First-principles data

LDA predicts that polar orthorhombic (Pca21) ZrO2 with Ce on 9.38% of the cation sites (stress-free, one quasi-random Zr29Ce3O64 cell, single domain, axis 1 the long one and 3 along the polarization as counted from fluorite) (remark: not checked against measurements) has an elastic stiffness C11 of 382 GPa, an elastic stiffness C22 of 388 GPa, an elastic stiffness C33 of 374 GPa, an elastic stiffness C23 of 140 GPa, an elastic stiffness C13 of 135 GPa and an elastic stiffness C12 of 163 GPa.
PBEsol gives Y,Ta-codoped polar orthorhombic HfO₂ (Pca2₁) with 6.25% Y and 6.25% Ta on the cation sites ((001) film, 0% biaxial strain, Hf₂₈Y₂Ta₂O₆₄ SQS cell, single domain, axis 1 = long axis, axis 3 ∥ P (fluorite reference)) (remark: not checked against measurements) an elastic stiffness C11 of 379 GPa, an elastic stiffness C22 of 391 GPa, an elastic stiffness C33 of 380 GPa, an elastic stiffness C23 of 130 GPa, an elastic stiffness C13 of 117 GPa and an elastic stiffness C12 of 149 GPa.
PBEsol predicts that La,Ta-codoped polar orthorhombic ZrO₂ (Pca2₁) with 12.5% La and 12.5% Ta on the cation sites (σ = 0, Zr₂₄La₄Ta₄O₆₄ SQS (one configuration), monodomain, direction 1 = longest axis, direction 3 = +P defined from the fluorite structure) (remark: not checked against measurements; the polar phase is strongly distorted) has an elastic stiffness C11 of 195 GPa, an elastic stiffness C22 of 330 GPa, an elastic stiffness C33 of 306 GPa, an elastic stiffness C23 of 118 GPa, an elastic stiffness C13 of 58 GPa and an elastic stiffness C12 of 84 GPa.
r²SCAN predicts that Mg and W co-doped wurtzite GaN (6.25% and 2.08% of cation sites, respectively) (fully relaxed, single Ga₄₄Mg₃WN₄₈ SQS, single domain) (remark: not checked against measurements) has an elastic stiffness C11 of 340 GPa, an elastic stiffness C12 of 128 GPa, an elastic stiffness C13 of 94 GPa, an elastic stiffness C33 of 360 GPa and an elastic stiffness C44 of 92 GPa.
PBEsol predicts that Hf-doped wurtzite AlN with Hf on 6.25% of cation sites and charge-compensating vacancies on 2.08% of cation sites ((0001) thin film under 0% biaxial strain, one quasirandom Al₄₄Hf₃N₄₈ supercell, monodomain state) (remark: not checked against measurements) has an elastic stiffness C11 of 343 GPa, an elastic stiffness C12 of 135 GPa, an elastic stiffness C13 of 109 GPa, an elastic stiffness C33 of 298 GPa and an elastic stiffness C44 of 101 GPa.
LDA gives defective WZ AlN ([V_cation] = 2.08% of cation sites, [V_N] = 2.08% of N sites, mutually compensating) (Al₄₇N₄₇ supercell, zero stress, monodomain) an elastic stiffness C11 of 360 GPa, an elastic stiffness C12 of 137 GPa, an elastic stiffness C13 of 106 GPa, an elastic stiffness C33 of 327 GPa and an elastic stiffness C44 of 106 GPa.
LDA predicts that Sc,P-codoped polar orthorhombic Hf₀.₅Zr₀.₅O₂ (Pca2₁) with 3.12% Sc and 3.12% P on the cation sites (σ = 0, Hf₁₅Zr₁₅ScPO₆₄ SQS (one configuration), monodomain, direction 1 = longest axis, direction 3 = +P defined from the fluorite structure) (remark: not checked against measurements) has an elastic stiffness C11 of 376 GPa, an elastic stiffness C22 of 373 GPa, an elastic stiffness C33 of 367 GPa, an elastic stiffness C23 of 136 GPa, an elastic stiffness C13 of 127 GPa and an elastic stiffness C12 of 152 GPa.
PBEsol predicts that wurtzite AlN with Mg on 16.7% of the cation sites and Si on 16.7% of the cation sites ((0001) film at -3% biaxial strain, one quasi-random Al32Mg8Si8N48 cell, single domain) (remark: not checked against measurements) has an elastic stiffness C11 of 399 GPa, an elastic stiffness C12 of 170 GPa, an elastic stiffness C13 of 109 GPa, an elastic stiffness C33 of 399 GPa and an elastic stiffness C44 of 89 GPa.
LDA predicts that w-Ga₀.₇₅Sc₀.₂₅N:Gd with Gd at 12.5% of cation sites (fully relaxed, single Ga₃₀Sc₁₂Gd₆N₄₈ SQS, single domain) (remark: not checked against measurements) has an elastic stiffness C11 of 255 GPa, an elastic stiffness C12 of 145 GPa, an elastic stiffness C13 of 125 GPa, an elastic stiffness C33 of 201 GPa and an elastic stiffness C44 of 72 GPa.
r²SCAN gives Na and B co-doped wurtzite ZnO (4.17% and 4.17% of cation sites, respectively) (fully relaxed, single Zn₄₄Na₂B₂O₄₈ SQS, single domain) (remark: not checked against measurements) an elastic stiffness C11 of 203 GPa, an elastic stiffness C12 of 122 GPa, an elastic stiffness C13 of 108 GPa, an elastic stiffness C33 of 219 GPa and an elastic stiffness C44 of 39 GPa.
PBEsol gives Y,Nb-codoped polar orthorhombic HfO₂ (Pca2₁) with 6.25% Y and 6.25% Nb on the cation sites ((001) film, -2% biaxial strain, Hf₂₈Y₂Nb₂O₆₄ SQS cell, single domain, axis 1 = long axis, axis 3 ∥ P (fluorite reference)) (remark: not checked against measurements) an elastic stiffness C11 of 446 GPa, an elastic stiffness C22 of 400 GPa, an elastic stiffness C33 of 409 GPa, an elastic stiffness C23 of 150 GPa, an elastic stiffness C13 of 144 GPa and an elastic stiffness C12 of 196 GPa.
r²SCAN+rVV10 predicts that the polar Pca2₁ phase of HfO₂ with 6.25 cat.% Si ((111) film, +2% biaxial strain, Hf₃₀Si₂O₆₄ SQS cell, single domain, axis 1 = long axis, axis 3 ∥ P (fluorite reference)) (remark: not checked against measurements; the polar phase is strongly distorted) has an elastic stiffness C11 of 227 GPa, an elastic stiffness C22 of 350 GPa, an elastic stiffness C33 of 354 GPa, an elastic stiffness C23 of 114 GPa, an elastic stiffness C13 of 47 GPa and an elastic stiffness C12 of 89 GPa.
r²SCAN gives w-GaN:Sc with Sc at 29.2% of cation sites (fully relaxed, single Ga₃₄Sc₁₄N₄₈ SQS, single domain) (remark: not checked against measurements) an elastic stiffness C11 of 292 GPa, an elastic stiffness C12 of 137 GPa, an elastic stiffness C13 of 119 GPa, an elastic stiffness C33 of 257 GPa and an elastic stiffness C44 of 79 GPa.
LDA predicts that the wurtzite polymorph of ZnO missing 4.17% of its lattice oxygen with the resulting vacancies uncompensated (Zn₄₈O₄₆ supercell, zero stress, monodomain) (remark: not checked against measurements) has an elastic stiffness C11 of 214 GPa, an elastic stiffness C12 of 129 GPa, an elastic stiffness C13 of 110 GPa, an elastic stiffness C33 of 219 GPa and an elastic stiffness C44 of 39 GPa.
r²SCAN predicts that wurtzite ZnO doped with Na on 4.17% of cation sites and charge-compensated by vacancies on 2.08% of the O sites (fully relaxed, single Zn₄₆Na₂O₄₇ SQS, single domain) (remark: not checked against measurements) has an elastic stiffness C11 of 191 GPa, an elastic stiffness C12 of 118 GPa, an elastic stiffness C13 of 103 GPa, an elastic stiffness C33 of 193 GPa and an elastic stiffness C44 of 34 GPa.
r²SCAN gives Zn and Sn co-doped wurtzite AlN (25% and 25% of cation sites, respectively) (fully relaxed, single Al₂₄Zn₁₂Sn₁₂N₄₈ SQS, single domain) (remark: not checked against measurements) an elastic stiffness C11 of 306 GPa, an elastic stiffness C12 of 121 GPa, an elastic stiffness C13 of 97 GPa, an elastic stiffness C33 of 316 GPa and an elastic stiffness C44 of 83 GPa.
r²SCAN+rVV10 gives w-Al₀.₇₅Sc₀.₂₅N:La with La at 4.17% of cation sites (fully relaxed, single Al₃₄Sc₁₂La₂N₄₈ SQS, single domain) (remark: not checked against measurements) an elastic stiffness C11 of 303 GPa, an elastic stiffness C12 of 143 GPa, an elastic stiffness C13 of 123 GPa, an elastic stiffness C33 of 252 GPa and an elastic stiffness C44 of 93 GPa.
r²SCAN+rVV10 predicts that wurtzite GaN with Y on 33.3% of the cation sites ((0001) film at +1% biaxial strain, one quasi-random Ga32Y16N48 cell, single domain) (remark: not checked against measurements) has an elastic stiffness C11 of 229 GPa, an elastic stiffness C12 of 124 GPa, an elastic stiffness C13 of 113 GPa, an elastic stiffness C33 of 208 GPa and an elastic stiffness C44 of 68 GPa.
LDA predicts that w-Al₀.₈₃Sc₀.₁₇N:La with La at 16.7% of cation sites (fully relaxed, single Al₃₂Sc₈La₈N₄₈ SQS, single domain) (remark: not checked against measurements) has an elastic stiffness C11 of 226 GPa, an elastic stiffness C12 of 140 GPa, an elastic stiffness C13 of 115 GPa, an elastic stiffness C33 of 212 GPa and an elastic stiffness C44 of 61 GPa.
r²SCAN+rVV10 gives polar o-ZrO₂ with 6.25% of the cations replaced by Gd and 1.56% of the O sites left vacant as compensation ((111) film, -1% biaxial strain, Zr₃₀Gd₂O₆₃ SQS cell, single domain, axis 1 = long axis, axis 3 ∥ P (fluorite reference)) (remark: not checked against measurements) an elastic stiffness C11 of 367 GPa, an elastic stiffness C22 of 386 GPa, an elastic stiffness C33 of 390 GPa, an elastic stiffness C23 of 138 GPa, an elastic stiffness C13 of 128 GPa and an elastic stiffness C12 of 161 GPa.
LDA predicts that Zn and Nb co-doped wurtzite GaN (33.3% and 16.7% of cation sites, respectively) (fully relaxed, single Ga₂₄Zn₁₆Nb₈N₄₈ SQS, single domain) (remark: not checked against measurements) has an elastic stiffness C11 of 284 GPa, an elastic stiffness C12 of 136 GPa, an elastic stiffness C13 of 112 GPa, an elastic stiffness C33 of 251 GPa and an elastic stiffness C44 of 66 GPa.
r²SCAN+rVV10 gives Ca and Ta co-doped wurtzite AlN (4.17% and 2.08% of cation sites, respectively) (fully relaxed, single Al₄₅Ca₂TaN₄₈ SQS, single domain) (remark: not checked against measurements) an elastic stiffness C11 of 373 GPa, an elastic stiffness C12 of 138 GPa, an elastic stiffness C13 of 113 GPa, an elastic stiffness C33 of 339 GPa and an elastic stiffness C44 of 112 GPa.
PBEsol gives polar orthorhombic (Pca21) ZrO2 with Ge on 3.12% of the cation sites and uncompensated vacancies on 3.12% of the O sites (stress-free, one quasi-random Zr31GeO62 cell, single domain, axis 1 the long one and 3 along the polarization as counted from fluorite) (remark: not checked against measurements) an elastic stiffness C11 of 336 GPa, an elastic stiffness C22 of 338 GPa, an elastic stiffness C33 of 327 GPa, an elastic stiffness C23 of 114 GPa, an elastic stiffness C13 of 104 GPa and an elastic stiffness C12 of 135 GPa.
PBEsol gives w-AlN:Ga with Ga at 50% of cation sites (fully relaxed, single Al₂₄Ga₂₄N₄₈ SQS, single domain) (remark: not checked against measurements) an elastic stiffness C11 of 360 GPa, an elastic stiffness C12 of 132 GPa, an elastic stiffness C13 of 98 GPa, an elastic stiffness C33 of 378 GPa and an elastic stiffness C44 of 99 GPa.
r²SCAN+rVV10 gives wurtzite AlN with Mg on 8.33% of the cation sites and Hf on 8.33% of the cation sites ((0001) film at +3% biaxial strain, one quasi-random Al40Mg4Hf4N48 cell, single domain) (remark: not checked against measurements) an elastic stiffness C11 of 314 GPa, an elastic stiffness C12 of 108 GPa, an elastic stiffness C13 of 115 GPa, an elastic stiffness C33 of 214 GPa and an elastic stiffness C44 of 124 GPa.
r²SCAN+rVV10 gives polar o-Hf₀.₅Zr₀.₅O₂ with 3.12% of the cations replaced by Ca and 1.56% of the O sites left vacant as compensation ((111) film, -1% biaxial strain, Zr₁₆Hf₁₅CaO₆₃ SQS cell, single domain, axis 1 = long axis, axis 3 ∥ P (fluorite reference)) (remark: not checked against measurements) an elastic stiffness C11 of 402 GPa, an elastic stiffness C22 of 395 GPa, an elastic stiffness C33 of 387 GPa, an elastic stiffness C23 of 133 GPa, an elastic stiffness C13 of 129 GPa and an elastic stiffness C12 of 163 GPa.
r²SCAN gives oxygen-deficient, yttrium-doped ZrO₂ in the polar Pca21 structure (compensating vacancies on 3.12% of O sites, dopants on 12.5% of cation sites and filling adjacent cation layers one by one along the c axis) (σ = 0, Zr₂₈Y₄O₆₂ simulation cell, monodomain, direction 1 = longest axis, direction 3 = +P defined from the fluorite structure) (remark: not checked against measurements; the polar phase is strongly distorted) an elastic stiffness C11 of 311 GPa, an elastic stiffness C22 of 398 GPa, an elastic stiffness C33 of 395 GPa, an elastic stiffness C23 of 131 GPa, an elastic stiffness C13 of 93 GPa and an elastic stiffness C12 of 121 GPa.
r²SCAN+rVV10 gives polar orthorhombic (Pca21) ZrO2 with La on 6.25% of the cation sites and Ta on 6.25% of the cation sites ((001) film at 0% biaxial strain, one quasi-random Zr28La2Ta2O64 cell, single domain, axis 1 the long one and 3 along the polarization as counted from fluorite) (remark: not checked against measurements) an elastic stiffness C11 of 343 GPa, an elastic stiffness C22 of 375 GPa, an elastic stiffness C33 of 355 GPa, an elastic stiffness C23 of 128 GPa, an elastic stiffness C13 of 105 GPa and an elastic stiffness C12 of 138 GPa.
r²SCAN gives polar orthorhombic (Pca21) Hf0.5Zr0.5O2 with Ce on 12.5% of the cation sites ((001) film at +2% biaxial strain, one quasi-random Hf14Zr14Ce4O64 cell, single domain, axis 1 the long one and 3 along the polarization as counted from fluorite) (remark: not checked against measurements) an elastic stiffness C11 of 182 GPa, an elastic stiffness C22 of 349 GPa, an elastic stiffness C33 of 340 GPa, an elastic stiffness C23 of 110 GPa, an elastic stiffness C13 of 53 GPa and an elastic stiffness C12 of 55 GPa.
LDA predicts that polar o-ZrO₂ with 6.25% of the cations replaced by Lu and 1.56% of the O sites left vacant as compensation ((111) film, 0% biaxial strain, Zr₃₀Lu₂O₆₃ SQS cell, single domain, axis 1 = long axis, axis 3 ∥ P (fluorite reference)) (remark: not checked against measurements) has an elastic stiffness C11 of 384 GPa, an elastic stiffness C22 of 384 GPa, an elastic stiffness C33 of 377 GPa, an elastic stiffness C23 of 135 GPa, an elastic stiffness C13 of 131 GPa and an elastic stiffness C12 of 165 GPa.
PBEsol predicts that the polar Pca2₁ phase of Hf₀.₅Zr₀.₅O₂ with 9.38 cat.% Si (σ = 0, Zr₁₅Hf₁₄Si₃O₆₄ SQS (one configuration), monodomain, direction 1 = longest axis, direction 3 = +P defined from the fluorite structure) (remark: not checked against measurements) has an elastic stiffness C11 of 270 GPa, an elastic stiffness C22 of 329 GPa, an elastic stiffness C33 of 323 GPa, an elastic stiffness C23 of 102 GPa, an elastic stiffness C13 of 70 GPa and an elastic stiffness C12 of 103 GPa.
LDA gives polar orthorhombic (Pca21) Hf0.5Zr0.5O2 with Gd on 6.25% of the cation sites, Ga on 6.25% of the cation sites and compensating vacancies on 3.12% of the O sites (stress-free, one quasi-random Hf14Zr14Gd2Ga2O62 cell, single domain, axis 1 the long one and 3 along the polarization as counted from fluorite) (remark: not checked against measurements) an elastic stiffness C11 of 361 GPa, an elastic stiffness C22 of 395 GPa, an elastic stiffness C33 of 386 GPa, an elastic stiffness C23 of 142 GPa, an elastic stiffness C13 of 134 GPa and an elastic stiffness C12 of 156 GPa.